Simulation summary

When the etch step (*O)3Si(OH) + HF(g) + NH3(g) → (*O)3SiF + H2O(g) + NH3(g) (HF replacing OH, with NH3 as the proton's relay) on amorphous SiO2 surface bearing 1.4 free OH groups per square nanometer (scission of the 1.62 Å bond at the Si with starting Si-O bonds of 1.62, 1.64, 1.64 and 1.66 Å, in-plane cell area 1.45 nm²) is calculated with rev-vdW-DF2//r²SCAN+rVV10 (remark: r2SCAN+rVV10 missed its lab check on barriers; a higher saddle may lie on the way; a lower path may exist; one patch of a glass that a learned potential made; one site of one small amorphous model; other bonds change too; the barrier may be largely the molecule's release from another site; the saddle covers only part of the step; the surface is metastable, as it has a lower form), the activation barrier relative to the adsorbed reactants is 1.24 eV, the transition state energy E_TS referenced to the free reactants is -0.74 eV and the overall E_a (max. rise from any state to a later one, incl. desorption) is 2.22 eV.